Task: estimate the r²SCAN on HSE06 geometries result for a substitutional vanadium impurity at the Hf site in zircon-type HfSiO₄ (charge -2, spin 3/2, about C2v symmetry, nucleus: Si with 4 O at 1.61 to 1.63 Å, 2.73 Å from the atom with the most spin).
Answer: N↑ − N↓ in the atom's Voronoi cell 0.001 electrons

Task: estimate the ωB97M-V/SMD//B3LYP-D4 result for H₃PO₄-mediated Ge–O bond cleavage in Ge(GeH₃)₂(OH)–OGeH₃ in water, a cluster model of germanium's native oxide (3 additional explicit H₂O, etchant at 1 mol L⁻¹, associative reaction path) (remark: this method missed its lab check).
Answer: Gibbs free energy of activation ΔG‡ at 25 °C for the greatest climb from the reactants or any previously reached minimum 39.4 kJ mol⁻¹, log₁₀(k_TST/s⁻¹) per bond (25 °C, [etchant] = 1 M) 5.9 and per-bond log_10(k_TST/L mol⁻¹ s⁻¹) at 25 °C in the dilute limit 5.9

Task: estimate the HSE06-D3(BJ)//r²SCAN+rVV10 result for the reaction O-SiH2(NEt2)* + NH3 → O-SiH(NH2)(NEt2)* + H2 (co-reactant's ligand exchange; following O-H* + SiH2(NEt2)2 → O-SiH2(NEt2)* + HNEt2; the grafted Si is bonded to one O of the surface) on α-cristobalite SiO₂(101) with a single-silanol density of 4.9 nm⁻² (lateral cell size 1.63 nm²).
Answer: vacuum-referenced LUMO level of the slab after the step and desorption of any gaseous product -0.89 eV

Q: What does LAK on r²SCAN geometries give for an O atom (bonded to 2 Ga and 1 Zn; to 3 Ga and 1 Zn without the defect; 2.42 Å from the defect) at an O vacancy (charge +2; the missing O was bonded to 3 Ga and 1 Zn; nearest metals Ga at 2.1 Å, Ga at 2.3 Å, Ga at 2.3 Å, Zn at 2.4 Å and Ga at 3.0 Å) in a-InGaZnO (In:Ga:Zn = 1:3:2) (remark: such values missed their lab check; a learned potential made the glass; the sign means little, as η is near 1)?
A: The NQCC C_Q for ¹⁷O is -3.10 MHz.

Task: estimate the r²SCAN+rVV10 result for one H2O molecule in CaMgSi₂O₆ (amorphous) (at one cell's bottleneck, in a ring of 3 Ca, 1 Mg, 2 Si and 6 O atoms, centred 1.14 Å from the nearest atom of the undisturbed glass, closest contact H to O 1.37 Å, at the transition state) (remark: a learned potential made the glass; bonds of the glass change; for the intact gas, which may also react with the glass; a lower path may be missing).
Answer: q_Bader(molecule) -0.08 e, maximum intramolecular bond distance 1.031 Å, max. atomic displ. (host atoms) 1.09 Å and glass strain energy 1.76 eV

Q: What does LAK on r²SCAN geometries give for an O atom (bonded to 1 In, 1 Ga and 2 Zn; 3.93 Å from the defect) at interstitial H (charge +1; as a hydroxyl; nearest metals Zn at 2.5 Å, Zn at 2.5 Å, Zn at 2.6 Å, In at 2.7 Å and In at 3.2 Å) in a-InGaZnO (In:Ga:Zn = 2:1:3) (remark: such values missed their lab check; a learned potential made the glass; includes a lasting rearrangement of the glass)?
A: The NQCC C_Q for ¹⁷O is 3.14 MHz.

Q: What does r²SCAN+rVV10 give for the band of the antisymmetric N-C stretch of CH3 bonded to N (one mode per cell) at the reacting site after the step SiMe3(NMe2) → SiMe3* + NMe2* on GaN(10-10) (bare) (A_cell = 1.0 nm²) (remark: not checked against measurements; the product may have lower forms)?
A: The infrared intensity per cell for polarization perpendicular to the surface is 0.0 km/mol.

Task: estimate the DFT-r2SCAN result for an O atom (bonded to 3 In; 3.26 Å from the defect) at interstitial H (charge +1; as a hydroxyl; nearest metals Ga at 2.3 Å, In at 2.6 Å, In at 2.8 Å, Ga at 3.1 Å and In at 3.2 Å) in a-InGaZnO (In:Ga:Zn = 2:1:1) (remark: such values missed their lab check; a learned potential made the glass; includes a lasting rearrangement of the glass).
Answer: NQCC C_Q for ¹⁷O 4.55 MHz and η (EFG) 0.58

Q: What does RPBE//rev-vdW-DF2 give for CHCHCHCHCCH adsorbed on the Ir (100) facet (remark: the same calculation in rev-vdW-DF2 missed its lab check)?
A: The ΔE_form (ref. CH₄(g) and H₂(g)) is 6.18 eV.

Task: estimate the rev-vdW-DF2 result for the band of the symmetric C-H stretch of CH3 bonded to N (mixed with the symmetric C-H stretch of CH2 bonded to N and Ru; one mode per cell) at the reacting site after the step NMe2* → MeN=CH2* + H* (earlier: NMe2 is adsorbed alone) on pristine Ru(0001) (A_cell = 1.0 nm²) (remark: not checked against measurements; the product may have lower forms).
Answer: infrared intensity per cell for polarization perpendicular to the surface 0.7 km/mol

Task: estimate the r²SCAN-D4//ωB97X-D3(BJ) result for an intermediate of the gas-phase silylation Pt(acac)2 + SiHCl3 → Pt(SiCl3)(acac) + Hacac (singlet, whose only reacting bonds are the old Pt-O and the new Pt-Si; Hacac: acetylacetone (enol), acac: acetylacetonate) (remark: not checked against measurements).
Answer: H_rel (298 K, separated reactants as zero) -79.8 kJ mol⁻¹

Q: What does rev-vdW-DF2 give for subsurface H migration toward the (100) surface of Rh (hydrogen overlayer of 10.4 atoms/nm² (6 per cell), most loosely bound atom migrating from its most stable interstitial site in the top 2.15 Å to its most stable adsorption site, others left adsorbed) (remark: not checked against measurements; the saddle leads to a state with another adatom moved; not the effective barrier, as the route passes a lower minimum that would trap the atom)?
A: The energy of the saddle point relative to the starting site, without zero-point energy is 0.22 eV.

Q: What does LAK on r²SCAN geometries give for an In atom (bonded to 6 O; 3.89 Å from the defect) at an O vacancy holding two H (charge 0; as two H on metals; the missing O was bonded to 2 In and 1 Zn; nearest metals Zn at 2.0 Å, In at 2.2 Å, In at 2.5 Å, Zn at 2.7 Å and In at 3.5 Å) in amorphous oxide of In and Zn in the atomic ratio 5:1 (remark: such values missed their lab check, which had only other elements; a learned potential made the glass; includes a lasting rearrangement of the glass)?
A: The ¹¹⁵In quadrupolar coupling constant C_Q is -192 MHz.

Q: What does rev-vdW-DF2 give for an ordered monolayer of the thiol C6H5F9S (R-SH → RS* + H*, R = 1H,1H,2H,2H-perfluorohexyl, H* on a surface anion) on bare AlN(10-10) (2.16 molecules per nm², 1 per cell)?
A: The tail gauche bond count is 0 per cell, the average number of bonds between adsorbate and surface, Nb is 2 per molecule and the mean molecule–substrate sulfur–aluminum bond distance is 2.50 Å.

Task: estimate the r²SCAN+rVV10 result for the etch step (*Ge)(*Si)SiF2 + H(g) → (*Ge)SiHF2 + *Si• (H• breaking the Si-Si back bond; once the site has reacted with 1 F2) on (2×1)-reconstructed Si₀.₅Ge₀.₅(100) surface with each dimer atom terminated by one fluorine atom (at a site with one Si that starts bonded to F at 1.59, F at 1.59, Si at 2.34 and Ge at 2.38 Å, whose 2.34 Å bond breaks, 1.22 nm² cell) (remark: one random arrangement of the alloy).
Answer: Δμ⊥ per cell (initial surface → adsorbed products, outward positive) 0.15 e Å

Task: estimate the HSE06 on r²SCAN geometries result for a Zn atom (bonded to 3 O; to 4 O without the defect; 1.91 Å from the defect) at an O vacancy (charge 0; the missing O was bonded to 1 In, 1 Ga and 1 Zn; nearest metals Ga at 1.7 Å, In at 1.8 Å, Zn at 1.9 Å, Ga at 3.7 Å and In at 4.0 Å) in a-InGaZnO (In:Ga:Zn = 1:2:1) (remark: such values missed their lab check; a learned potential made the glass).
Answer: C_Q (e²qQ/h) of ⁶⁷Zn -38.0 MHz

Q: What does LAK with a full core hole on r²SCAN geometries give for an O atom (neighbours Ga at 1.84 Å (which has 4 O), Zn at 1.94 Å (4 O), Zn at 2.20 Å (5 O), Zn at 2.40 Å (5 O); 3.26 Å from the defect) at an O vacancy (charge +2; the missing O was bonded to 2 In and 2 Zn; nearest metals Zn at 2.4 Å, In at 2.6 Å, Zn at 2.6 Å, In at 2.7 Å and In at 3.3 Å) in a-InGaZnO (In:Ga:Zn = 5:1:3) (remark: such values missed their lab check; a learned potential made the glass; includes a lasting rearrangement of the glass)?
A: The O K-edge XAS onset shift vs. the same atom in the defect-free structure is -0.28 eV and the defect-induced shift of the same atom's O K-edge absorption centroid is 0.01 eV.

Task: estimate the LAK with a full core hole on r²SCAN geometries result for an O atom (neighbours Ga at 1.87 Å (which has 4 O), Zn at 2.07 Å (5 O), In at 2.18 Å (5 O), In at 2.18 Å (6 O)) in a-InGaZnO (In:Ga:Zn = 10:1:1) (quenched, defect-free, sample ID 5, 1 eV broadening applied, energy calibrant: measured ZnO peak) (remark: such values missed their lab check; a learned potential made the glass).
Answer: E_onset (O K-edge, σ = 0.25 Mb) 532.48 eV, center of mass of the O K-edge XAS spectrum between 528 and 548 eV 538.62 eV, energy of the 1st of 3 peaks in the oxygen K-edge X-ray absorption spectrum 535.7 eV, O K-edge photoabsorption peak location (no. 2 of 3) 545.3 eV and energy of the 3rd of 3 absorption maxima at the oxygen K edge 547.1 eV

Task: estimate the DFT-r2SCAN result for an interstitial Au atom in periclase (MgO) (at the lowest point of the migration energy curve) (remark: a rival form or path lies close; not checked against measurements).
Answer: relaxation volume in charge state -1 with the Fermi level at the valence band maximum 45.4 Å3 and relaxation volume for q = -1, EF at the CBM 35.6 Å3

Q: What does LC-ωPBE-D3(BJ)/SMD//B3LYP-D4 give for the aqueous cleavage of the Sn-O bond of Sn(CH3)(OH)2-OSn(OH)2CH3 (a cluster model of a tin-oxo resist) by HF2⁻ with NH4⁺ (3 further explicit waters, etchant at 1 mol/L, its parts already together, a path on which the metal first binds the new group) (remark: this method missed its lab check; the metal has fewer neighbors than in many solids, so may react far more easily than its film; the metal may hold too few waters; ωB97M-V's barriers on metals are below measured ones; forms with a further bridge, which can be much lower, were left out)?
A: The Gibbs free energy of activation ΔG‡ at 25 °C for the greatest climb from the reactants or any previously reached minimum is 33.3 kJ mol⁻¹ and the log10 of the pseudo-first-order Eyring rate constant per bond in s⁻¹ at 25 °C and 1 mol/L preassociated etchant is 7.0.

Task: estimate the DFT-r2SCAN result for an O atom (bonded to 3 In and 1 Ga; 3.42 Å from the defect) at an O vacancy (charge +2; the missing O was bonded to 3 In; nearest metals In at 2.2 Å, In at 2.3 Å, In at 2.4 Å, Ga at 3.6 Å and Ga at 3.8 Å) in amorphous oxide of In and Ga in the atomic ratio 3:1 (remark: not checked against measurements; a learned potential made the glass; includes a lasting rearrangement of the glass; without the cell's charged background, about 0.2 eV higher per unit of positive charge; with the core hole its sign may differ).
Answer: initial-state contribution to the O 1s binding energy shift from the average over O atoms in the defect-free film 0.35 eV and O 1s binding energy shift in the initial-state approximation, relative to the same atom without the defect 0.30 eV

Q: What does transition-state theory on r²SCAN+rVV10 give for the reaction O-TiCl3* + H2O → O-TiCl2(OH)* + HCl (co-reactant's ligand exchange; following O-H* + TiCl4 → O-TiCl3* + HCl; the grafted Ti is bonded to one O and two OH of the surface) on hydroxylated hexagonal La2O3(0001), with 10.0 OH per nm² (1.20 nm² cell) (remark: this method missed its lab check on barriers; the barrier may be largely the molecule's release from another site; the products lie above the transition state)?
A: The log k (base 10, s⁻¹) referenced to the adsorbed state, T = 400 °C is 7.3.

Q: What does DD-RSH-CAM give for a substitutional Re impurity at the Al site in InAl₇N₈ (No. 8) (chemically ordered alloy, 4b site, 4 N neighbors, mean bond length 1.90 Å) (remark: spin-orbit coupling matters here, and is left out; less sure for a partly filled d or f shell)?
A: The trap level Et − Ev (+4/+3) is 0.49 eV, the trap depth Ec − Et (+4/+3) is 4.73 eV, the trap level Et − Ev (+3/+2) is 0.97 eV, the trap depth Ec − Et (+3/+2) is 4.24 eV, the trap level Et − Ev (+2/+1) is 2.73 eV and the trap depth Ec − Et (+2/+1) is 2.49 eV.

Q: What does DFT-r2SCAN give for GaP (F-43m) with In on 3.12% of the Ga sites (7.7×10²⁰ cm⁻³) (periodic array of neutral dopants, at the undoped r2SCAN lattice, no spin-orbit coupling) (remark: the same calculation in HSE06 missed its lab check)?
A: The calculated change in Eg with doping (host-like valence edge to host-like conduction edge) is 0.006 eV.